First-principles data

- tetragonal CdZn2BeTe4 [No. 82]: r2SCAN+rVV10 net magnetic moment μ 0.00 μB/atom
- tetragonal GeSeS [No. 142]: r2SCAN+rVV10 net magnetic moment μ 0.00 μB/atom
- Mg26SiTe27 [R3m]: DFT-r2SCAN net magnetic moment μ 0.00 μB/atom
- monoclinic CrSi11O25 [No. 3]: DFT-r2SCAN net magnetic moment μ 0.00 μB/atom
- monoclinic Ti3WAl2Si6 [No. 8]: DFT-r2SCAN net magnetic moment μ 0.00 μB/atom
- monoclinic Ca9Fe2N8 [No. 12]: DFT-r2SCAN net magnetic moment μ 0.00 μB/atom
- cubic NiGeTe [No. 198]: DFT-r2SCAN net magnetic moment μ 0.00 μB/atom
- rhombohedral LiTa(BO3)2 [No. 148]: r2SCAN+U net magnetic moment μ 0.00 μB/atom
- tetragonal Ta4Nb4NiBeSi2 [No. 125]: DFT-r2SCAN net magnetic moment μ 0.00 μB/atom
- monoclinic TiMo2Al5Si [No. 5]: DFT-r2SCAN net magnetic moment μ 0.08 μB/atom
- trigonal Ni2RuPt4Ag2 [No. 164]: DFT-r2SCAN (remark: the magnetic order is undecided) net magnetic moment μ 0.34 μB/atom
- trigonal Zr19O4N17 [No. 156]: DFT-PBEsol net magnetic moment μ 0.00 μB/atom
- ZrCu2Si2 [I4/mmm]: DFT-r2SCAN net magnetic moment μ 0.00 μB/atom
- monoclinic Bi16MoSb15Te47I [No. 8]: r2SCAN+rVV10 (remark: the magnetic order is undecided) net magnetic moment μ 0.04 μB/atom
- trigonal Cs2Ca4SiAs2 [No. 164]: DFT-r2SCAN net magnetic moment μ 0.00 μB/atom
- triclinic Rb2Bi6O3S6Cl2 [No. 2]: r2SCAN+rVV10 net magnetic moment μ 0.00 μB/atom